According to PBEsol ΔSCF on r2SCAN+rVV10 geometries, a surface Ta atom (bonded to 5 N and H; 0.7 Å below the adsorbate-free surface's top heavy atom) beside intact adsorbed Sn(NMe2)4 on bare cubic TaN(100), distorted (coverage 0.65 per nm²) (remark: its lab check passed, but had no case like this; the thin slab distorts; the surface is metastable, as it has a lower form; the slab is probably too thin, so it may be 0.4 eV off; its calibration, in a metal, may not carry over; at best metastable, as a reacted form is lower) has a Ta 4f7/2 BE (vs. E<sub>F</sub>, one-point calibration to experiment) of 23.60 eV. According to RPBE ΔSCF on r2SCAN+rVV10 geometries, a surface Ta atom (bonded to 10 Ta, and to C and O of the adsorbate; 0.1 Å above the adsorbate-free surface's top heavy atom) beside intact adsorbed HCOOH on clean Ta(110) surface (adsorbed at an areal density of 0.81/nm²) has a Ta 4f7/2 BE (vs. E<sub>F</sub>, one-point calibration to experiment) of 22.13 eV and a ΔBE(Ta 4f7/2) vs. the substrate peak of 0.57 eV.